formula	symmetry	case	functional	theoretical smallest direct gap [eV]	energy relative to the unstrained cell [meV/atom]	mean in-plane stress, positive in tension [GPa]	measured
36H-SiC	P3m1	-1.5% biaxial strain in the (0001) plane	HSE06 hybrid DFT	3.930	9.418	-10.07	unstrained SiC (3C, F-43m): smallest direct gap 6.0 eV (298 K)